We ran r2SCAN+D3(BJ)-ATM on the rubidium sodium cadmium oxide RbNaCdO$_{2}$ [C2/c] and found that its volume per atom is 17.7 Å³/atom.
We ran r2SCAN on the hafnium titanium nitride Hf$_{2}$Ti$_{2}$N$_{3}$ [C2/m] and found that its volume per atom is 12.0 Å³/atom.